First-principles data

At the DFT (r2SCAN) level, an unsupported Ø 0.81 nm nanowire with [010] axial orientation, made of orthorhombic Si2 Ti1 [Fddd] (a < b < c setting, 30 atoms per wire unit cell, composition Ti10Si20) (remark: partly reconstructed from the ideal cut; magnetic here, unlike the bulk, perhaps spuriously; functionals differ widely on its moments) shows a largest local magnetic moment on any atom of 0.66 μB, a minimum atomic magnetic moment m_min (negative when opposite to the largest moment) of -0.06 μB and a net total of the atom-resolved magnetic moments (30-atom cell) of 1.60 μB.
According to transition-state theory on HSE06-D3(BJ)//r²SCAN+rVV10, the reaction Si2H6(g) → SiH3* + SiH3* (dissociative adsorption) at the two atoms of one dimer (bare Si and bare Si) on Si(001)-(2×1):H with one As atom immediately below the reaction site, which is itself not part of the H coverage (cell cross-section 2.36 nm² parallel to the surface) (remark: r2SCAN+rVV10 missed its lab check on barriers; a lower path may exist) has a log10 k (s⁻¹) for barrier crossing from the adsorbed state, 800 °C of 6.0 and a log10 k (s⁻¹) for barrier crossing from the adsorbed state, 1000 °C of 7.1.
According to HSE06 ΔSCF on r²SCAN+rVV10 geometries, a Ru atom (in C8H8O2Ru; bonded to 6 C, and to N of the surface) of the adsorbed product of the step Ru(chd)(CO)3 → Ru(chd)(CO)2* + CO (chd = 1,3-cyclohexadiene) on β-Si3N4(0001) with 6.0 NH2 and 6.0 NH per nm² (coverage 0.67 per nm²) (remark: not checked against measurements; the product may have lower forms; less sure for a transition metal in a compound) has a core-level Ru 3d5/2 binding-energy shift (relative to Ru bonded to 7 C in gaseous Ru(chd)(CO)3) of -2.38 eV.
At the rev-vdW-DF2 level, solid Ta4F20 (molecular crystal, space group C2/m, 1 formula unit per primitive cell) shows a ρ_calc of 5.277 g/cm3, a unique-axis cell parameter of 14.474 Å and a frequency of the lowest optical mode at the Γ point of 37 cm^-1.
At the ωB97M-V//ωB97X-D3(BJ) level, the unimolecular decomposition of PtF6(g) to PtF5(g) and F(g) (remark: not checked against measurements) shows a bond cleavage energy at 0 K of 1.91 eV.
At the ωB97M-V/C-PCM//B3LYP-D4 level, Si-N bond breaking by 2 HF (aqueous, Si3N4 cluster model Si(NH2)2(OH)-NHSiH3) (3 more waters included explicitly, 1 mol dm⁻³ etchant with its components already associated, proceeds associatively, not by the lowest path found) (remark: this method missed its lab check; ωB97M-V's Si-N barriers are far below those from measured etch rates) shows a ΔG‡(25 °C, largest rise from reactants or any earlier minimum) of 56.6 kJ/mol.
According to r²SCAN+rVV10, an unsupported (100) nanosheet comprising 6 cationic layers of orthorhombic Pca21-Hf0.5Zr0.5O2 (clean slab, biaxial strain of -3%, polar axis along c, alternating Hf/Zr layers) (remark: this method missed its lab check) has a (d_1,2 − d_bulk)/d_bulk for cation planes numbered from the +P face of 1.6 %, a (d_2,3 − d_bulk)/d_bulk for cation planes numbered from the +P face of 0.8 %, a (d_3,4 − d_bulk)/d_bulk for cation planes numbered from the +P face of 0.5 %, a (d_4,5 − d_bulk)/d_bulk for cation planes numbered from the +P face of 0.9 % and a (d_5,6 − d_bulk)/d_bulk for cation planes numbered from the +P face of 2.1 %.
At the r²SCAN+rVV10 level, t-phase Hf0.5Zr0.5O2 (space group P42/nmc) (in-plane cell vectors of the polar phase's (001) plane scaled by 0% biaxial strain, own orientation of lowest energy, one special quasi-random Hf16Zr16O64 cell) shows a crystal density of 8.273 g/cm3 and an effective IR-active phonon frequency of 169 cm^-1.
According to hybrid DFT (HSE06), substitutional Zn on the Sn site in a freestanding puckered SnSe monolayer (remark: a lower bound, as the guest's own compounds aren't counted; not checked against measurements) has a neutral defect formation energy under Sn-rich conditions, with μ_Zn referenced to hcp Zn of -0.30 eV and a neutral defect formation energy under Se-rich conditions, with μ_Zn referenced to hcp Zn of -1.09 eV.
According to harmonic transition-state theory on optB88-vdW//rev-vdW-DF2, the reaction cyclo[C(C(C)(CH2))CHCC(C)CHCH]* → CH2C(C)C(CHC)CHCHCC* on Ru(10-11) (remark: the same calculation in rev-vdW-DF2 missed its lab check on barriers) has a decadic logarithm of the forward rate coefficient in s⁻¹ at 200 °C of 8.1, a decadic logarithm of the forward rate coefficient in s⁻¹ at 300 °C of 9.0, a decadic logarithm of the forward rate coefficient in s⁻¹ at 400 °C of 9.7 and a log10 kb(300 °C) in s⁻¹, backward reaction of 5.6.
At the DFT (PBEsol) level, randomly placed Pt vacancies in PtAl [P213] (6.2 per 100 lattice sites, or 12% of the Pt sites) shows a root-mean-square displacement of atoms from their ideal lattice positions of 0.07 Å and a largest principal strain against the perfect crystal at equal volume (in any cell, uncertain by up to 2 points) of 0.2 %.
According to B2GP-PLYP-D3(BJ)//ωB97X-D3(BJ), gaseous RhF (name: rhodium monofluoride) (remark: not checked against measurements) has a vertical ionization potential of 9.28 eV, an adiabatic ionisation energy of 9.16 eV and a vertical electron affinity (VEA) of 1.15 eV.
According to r²SCAN+rVV10, pyrrole adsorbed on bare NiSi(010), in the setting Pnma, whose b is the shortest axis (undissociated, 0.89 molecules/nm²) (remark: not checked against measurements; the thin slab distorts; the surface is metastable, as it has a lower form) has an energy of adsorption, negative when adsorption is favorable of -1.84 eV.
At the r²SCAN+rVV10 level, OH-terminated a-HfO2 (6.7 OH/nm² before exposure) after taking up 0.8 HF/nm² (simulation cell with a 1.20 nm² cross-section parallel to the surface) (remark: a rebuilt layer, which a real surface needn't reach; one patch of a glass that a learned potential made) shows a VBM position of the slab on the absolute vacuum scale of -5.66 eV and a LUMO energy of the slab with respect to the vacuum level of -1.31 eV.
At the transition-state theory on HSE06-D3(BJ)//r²SCAN+rVV10 level, the etch step (*Si)2(*SiH)SiH + CF2(g) → (*Si)(*SiH)SiH-CF2-*Si (CF2 inserting into the Si-Si back bond) on dimer-reconstructed Si(100)-(2×1) surface with each dimer atom capped by one H (simulation cell with a 1.18 nm² cross-section parallel to the surface) (remark: r2SCAN+rVV10 missed its lab check on barriers) shows a base-10 logarithm of the forward rate per unoccupied site in s⁻¹, from the gas at 1 Torr, 25 °C of -3.5, a base-10 logarithm of the forward rate per unoccupied site in s⁻¹, from the gas at 1 Torr, 250 °C of -1.6, a base-10 logarithm of the forward rate per unoccupied site in s⁻¹, from the gas at 1 Torr, 600 °C of -0.4, a log10 k (k in s⁻¹) at 25 °C, starting from the adsorbed state of 4.2 and a log10 k (k in s⁻¹) at 250 °C, starting from the adsorbed state of 6.9.
According to PBE0-D3(BJ), the gas-phase reaction ZnH(OiPr) → Zn + iPrOH (remark: not checked against measurements) has a 298 K reaction enthalpy of 24.4 kJ/mol and a reaction entropy change at 298 K, 1 bar of 116 J/(mol K).